First-principles data

NaMg2V3O10 (#2) was studied in DFT (r2SCAN), where its ∂E_g/∂p equals 27.3 meV/GPa, its calculated dE_g/d ln V equals -2.09 eV, its calculated V(∂E_g^dir/∂V) equals -2.00 eV and its K equals 76.6 GPa.
TlOH (#4) was studied in r2SCAN+rVV10, where its principal EFG component V_zz at the H site equals 4.43 ×10²¹ V/m², its asymmetry parameter η of the H EFG tensor equals 0.02, its abs(C_Q) for H equals 0.306 MHz and its highest pure quadrupole resonance frequency of hydrogen equals 0.232 MHz.
Ni2PtTe6 (C2/m) was studied in r2SCAN+rVV10, where its stiffness matrix element C46 equals 7.9 GPa.
YCuMgTe3 (#11) was studied in DFT (r2SCAN), where its r²SCAN bandgap excluding SOC equals 0.61 eV.
Ca8AuAs5 (I-4) was studied in r2SCAN+rVV10, where its energy above the hull (EAH) equals 0.0 meV/atom, its cohesive energy equals 3.95 eV per atom, its mass density equals 4.19 g/cm3 and its formation enthalpy with spin-orbit coupling equals -1.313 eV per atom.
Within r2SCAN shifted to the HSE06 gap, La3BeScS7 (#173) is found to have an ordinary-ray index of refraction at a wavelength of 589 nm of 2.70 and an index of refraction for c-polarized light (589 nm) of 2.74.
C15H10N2OS (#2) was studied in r2SCAN+rVV10, where its effective hole mass m_h parallel to [1−10] equals 1.4 m_0.
Within r2SCAN+U+rVV10, C5H6N2NiO6 (#2) is found to have an E_form of -0.76 eV per atom.
La5Au2Sn (I4/mcm) was studied in DFT (r2SCAN), where its E_form equals -0.73 eV per atom.
Within DFT (r2SCAN), TaNiIr2 (#123) is found to have a magnetization of 0.15 T and a spin polarization ratio at the Fermi level of -32 %.
LaAu2Al5 (#71) was studied in DFT (r2SCAN), where its G equals 53.0 GPa, its E equals 136 GPa, its transverse contraction ratio equals 0.28, its mass density equals 7.19 g/cm3, its K equals 102 GPa and its universal anisotropy factor A_U equals 0.06.
BaGa2AlGe (#44) was studied in DFT (r2SCAN), where its unscreened intraband plasma energy equals 4.33 eV, its minimum Drude plasma frequency over polarization directions equals 2.28 eV, its energy of the lowest plasmon mode equals 12.41 eV, its absorptance averaged over the solar spectrum in the opaque limit equals 39 %, its T_vis of a 10 nm film equals 15 % and its width of the energy range where the principal components of Re ε differ in sign equals 0.00 eV.
NiV3O8 (#1) was studied in r2SCAN+U, where its stiffness matrix element C11 equals 236 GPa, its stiffness matrix element C12 equals 86.8 GPa, its stiffness matrix element C13 equals 111 GPa, its stiffness matrix element C22 equals 244 GPa, its stiffness matrix element C23 equals 106 GPa and its stiffness matrix element C33 equals 262 GPa.
NiPTe (Pmn21) was studied in DFT (r2SCAN), where its occupation n_3p per P atom equals 3.6, its phosphorus 3p band centre (filled states only, Fermi level at zero) equals -4.06 eV, its occupation n_3d per Ni atom equals 8.8, its nickel 3d band centre (filled states only, Fermi level at zero) equals -2.76 eV, its occupation n_5s per Te atom equals 1.9 and its tellurium 5s band centre (filled states only, Fermi level at zero) equals -12.22 eV.
Within r2SCAN+rVV10, La4SbPSe2 (P2/m) is found to have a resistivity × MFP, worst axis of 25.1 ×10⁻¹⁶ Ω m².
Sr2ScNbO6 (P21/c) was studied in DFT (r2SCAN), where its energy above the hull (EAH) equals 0.0 meV/atom, its cohesive energy equals 6.53 eV per atom and its mass density equals 5.19 g/cm3.
TiMnAl6 (#123) was studied in DFT (r2SCAN), where its R(450 nm) equals 58 %, its R(550 nm) equals 60 %, its R(633 nm) equals 56 % and its R(650 nm) equals 55 %.
La3ZnAl2 (#123) was studied in DFT (r2SCAN), where its principal EFG component V_zz at the Zn site equals 0.82 ×10²¹ V/m², its asymmetry parameter η of the Zn EFG tensor equals 0.00, its abs(C_Q) for Zn equals 2.40 MHz, its highest pure quadrupole resonance frequency of zinc equals 0.721 MHz, its principal EFG component V_zz at the Al site equals -0.96 ×10²¹ V/m² and its asymmetry parameter η of the Al EFG tensor equals 0.00.
Within DFT (r2SCAN), Cr2CoB2 (#71) is found to have a largest on-site spin moment (sphere-integrated) of 1.35 μ_B.
Ba2In6Ga3 (#189) was studied in DFT (r2SCAN), where its R(450 nm) equals 66 %, its R(550 nm) equals 63 %, its R(633 nm) equals 64 % and its R(650 nm) equals 64 %.
Within DFT (r2SCAN), MgPtAgIn (#216) is found to have an occupation n_5d per Pt atom of 9.3, a platinum 5d band centre (filled states only, Fermi level at zero) of -3.25 eV, an occupation n_4d per Ag atom of 9.8, a silver 4d band centre (filled states only, Fermi level at zero) of -5.61 eV, an occupation n_5s per In atom of 1.3 and an indium 5s band centre (filled states only, Fermi level at zero) of -6.56 eV.
Within r2SCAN+rVV10, Na4NpSe5 (#87) is found to have a magnetic moment of 0.00 μB/atom.
Within r2SCAN+rVV10, BaZr2Bi2 (#139) is found to have an E_form of -0.62 eV per atom.
Within r2SCAN+rVV10, Rb2LiTaTe4 (#70) is found to have a principal EFG component V_zz at the Te site of 1.60 ×10²¹ V/m² and an asymmetry parameter η of the Te EFG tensor of 0.80.
Y2RhSn (#11) was studied in DFT (r2SCAN), where its volume-normalised absorption cross-section of a small spherical particle in water over 400–700 nm equals 18 μm²/μm³ and its volume-normalised absorption cross-section of a small spherical particle in water over 700–1350 nm equals 5.7 μm²/μm³.
Within DFT (r2SCAN), Bi2ScO6 (P321) is found to have a V/N of 13.4 Å³/atom.
monoclinic CdSiO3 was studied in DFT (r2SCAN), where its density of states effective mass for electrons equals 0.39 m_0, its N_C (300 K) equals 6.2e+18 cm⁻³, its energy separation to the next conduction band equals 0.79 eV, its hole effective mass equals 12 m_0, its density-of-states mass m_d* for holes equals 9.5 m_0 and its N_v at 300 K equals 7.3e+20 cm⁻³.
MgNi2Ga2 (#127) was studied in DFT (r2SCAN), where its Im ε_inter at ħω = 0.5 eV equals 27, its Im ε_inter at ħω = 0.75 eV equals 20, its Im ε_inter at ħω = 1 eV equals 31, its Im ε_inter at ħω = 1.25 eV equals 28, its Im ε_inter at ħω = 1.5 eV equals 25 and its Im ε_inter at ħω = 2 eV equals 22.
C15H9N3O2 (#2) was studied in r2SCAN+rVV10, where its stiffness matrix element C44 equals 10.8 GPa, its stiffness matrix element C55 equals 5.4 GPa, its stiffness matrix element C66 equals 4.8 GPa, its stiffness matrix element C14 equals 0.4 GPa, its stiffness matrix element C15 equals 1.3 GPa and its stiffness matrix element C16 equals -0.1 GPa.
La2V2N5 (#1) was studied in DFT (r2SCAN), where its energy separation to the next valence band of the same spin equals 0.01 eV.
Ag2CuP4O12 (#15) was studied in DFT (r2SCAN), where its valence-band hole effective mass at an angle of 13° to c equals 2.4 m_0 and its hole effective mass at 13° from the normal to the bc plane equals 6.5 m_0.
Within r2SCAN shifted to the HSE06 gap, Ba2Cu2Cd2S5 (#12) is found to have a calculated absorption edge offset above E_g of 0.14 eV, a direct-transition absorption onset at α = 10 × 10⁴ cm⁻¹ of 3.56 eV, an α at 589 nm (direct transitions only) of 0.00 per μm and a η_max of an ideal 0.5 μm thick solar cell (direct transitions only) of 15.3 %.